GePt2Si (P2_1/m), +0.5% (010) biaxial strain | PBE | longest distance from Pt to its first shell of neighbours 3.176 Å | strain normal to the (010) plane -0.565 %